[RPBE on r2SCAN+rVV10 geometries] short-circuited NbN(111)/Al0.86Sc0.14N(0001)/NbN(111) capacitor with a wurtzite film and N-terminated electrodes, monodomain ordered-alloy slab of 8 cation planes, minority cations forming zigzag chains, NaCl-structure NbN strained to be commensurate with the slab (remark: the same calculation in HSE06 missed its lab check; an electrode reconstructed; an interface reacted): electron SBH at the interface on the tail side of the polarization vector = 2.83 eV, n-type SBH (polarization into the interface) = 2.26 eV, hole Schottky barrier height with polarization pointing away from the interface = 0.43 eV, Φ_p (P pointing toward the interface) = 0.99 eV
[rev-vdW-DF2] reaction Hf(N(CH3)2)3(Cp)* → Hf(cyclo[CCHCHCHCH])(N(CH3)2)3* + H* on Hf/N-terminated HfN(100): stretched C-H bond length in the TS geometry (bond breaking) = 1.55 Å, ν‡ (magnitude of the imaginary frequency, fixed slab) = 1035 1/cm, Q_ads^TS (Bader, net) = -1.36 e, ΔE_ZPE‡ for the forward reaction = -0.25 eV
[DFT (PBEsol)] iridium in Fm-3m, solute element Si at the (111)-oriented free surface, substitutional Si in the topmost Ir layer at the base of a close-packed step (type B, triangular microfacet), Si–Si spacing 8.1 Å along the step, unreconstructed vicinal (332) with 12.5 Å terraces (remark: the guest largely left this site as it relaxed; converged only to about 0.04 eV): work function minus that of the bare surface = -0.03 eV
[RPBE] substitutional P on the Si site at the Σ3 (111)[1-10] symmetric tilt grain boundary in NiSi2 (fluorite structure), one solute per 0.88 nm² of boundary area (remark: not checked against measurements): lowest segregation energy, referenced to a substitutional site in bulk NiSi2 (negative values favour segregation) = -0.74 eV